Computed values

We ran r2SCAN on HSE06 geometries on a defect pair of a native O interstitial and Ti substituting for Hf in orthorhombic hafnium dioxide (HfO2) (#29) (charge +1, spin 1/2, about C1 symmetry, nucleus: Hf with 7 O at 2.03 to 2.25 Å, 4.61 Å from the atom with the most spin) (remark: this charge is never the stable one; the electron may be partly the host's own) and found that its N↑ − N↓ in the atom's Voronoi cell is 0.001 electrons.
We ran r2SCAN on HSE06 geometries on W substituting for Si in 3C-carborundum (3C polytype, charge 0, spin 1, about Td symmetry, nucleus: Si with 4 C at 1.88 to 1.89 Å, 6.18 Å from the atom with the most spin, mean of 12 alike) and found that its N↑ − N↓ in the atom's Voronoi cell is 0.002 electrons.